Computed values

rev-vdW-DF2 gives atomic I adsorbed on Si-terminated C54-TiSi2(111) precovered with 15.4 F per nm² (A = 1.36 nm²) (remark: the surface itself rearranges; the layer rearranges into a lower form than its reference; the layer has a lower arrangement that the search missed; may include a further rebuilding of the surface) a nearest-neighbour I_ads–Si_surf distance of 2.44 Å.